Calculated properties

wurtzite GaN (P63mc), Be on the Ga site (Be_Ga), charge 0, spin 1/2, about C3v symmetry, nucleus: Ga with 4 N at 1.95 to 1.97 Å, 5.13 Å from the atom with the most spin, mean of 3 alike
functional: HSE
e²qQ/h for ⁶⁹Ga: 3.21 MHz
EFG asymmetry parameter η: 0.46
site spin magnetisation (Voronoi-cell integration): 0.002 electrons
N_p↑ − N_p↓ in the atom's PAW sphere: 0.002 electrons
atomic d spin population ρ_d (PAW sphere): 0.001 electrons

beta-Ga2O3, Ti on the Ga site complexed with F on the O site (Ti_Ga–F_O), charge +1, spin 1/2, on the O site with 3 Ga at a mean 1.91 Å and the Ga site with 6 O at a mean 2.00 Å, about C1 symmetry, nucleus: Ga with 4 O at 1.82 to 1.87 Å, 3.39 Å from the atom with the most spin
functional: r²SCAN on HSE06 geometries
e²qQ/h for ⁶⁹Ga: 16.2 MHz
site spin magnetisation (Voronoi-cell integration): 0.002 electrons